Calculated properties

According to HSE06 on r²SCAN+rVV10 geometries, a free-standing HfO2 slab (parent phase: polar orthorhombic Pca21, orientation: (101), cation layers: 5) (polar axis [001], no adsorbates) (remark: not checked against measurements; includes the effect of the field from its faces' net charge; it may have no barrier to the lower form; only metastable) has a surface excess energy per unit area relative to the parent crystal, averaged over both sides of 1.963 J m-2 and a ΔE_tot w.r.t. the bulk P21/c phase of 964.2 meV per cation.
According to HSE06 on r²SCAN+rVV10 geometries, a free-standing ZrO2 slab (parent phase: polar orthorhombic Pca21, orientation: (011), cation layers: 8) (polar axis c, with 1 × (O added as a peroxide) on each face per 38 Å² cell, faces named by its polarization as cut) (remark: not checked against measurements; the film left that phase as it relaxed, and what it became depends on the search) has a surface excess energy per unit area relative to the parent crystal and gaseous O2 at 0 K, averaged over both sides of 1.282 J m-2, a ΔE vs. bulk m-phase (P21/c) and free O2 at 0 K of 441.2 meV per cation and a vacuum level offset ΔE_vac (positive polar face minus negative polar face) of -0.01 eV.